## Al3Ni2Ru2Ti (space group Cm), Mo substitutional on Ti, 1 in 4
rMS-RPBEl results
remark: doubtful: it includes the strain energy of another functional's geometry
substitution energy: 2.2 eV

## Zn4AgCa (space group F-43m), Zr substitutional on Ca, 1 in 4
r²SCAN+SOC results
remark: doubtful
substitution energy: 0.3 eV

## Ba2CaReO6 (space group Fm-3m), La substituting for Ba, 1 in 8
PET-OMat-S (machine-learned potential) results
substitution energy: -0.5 eV

## ordered W0.375Mo0.625 (space group Pmm2), vanadium substitutional on Mo (site 3 of 5), 1 in 20
PET-OMAD-S (machine-learned potential) results
substitution energy: -0.4 eV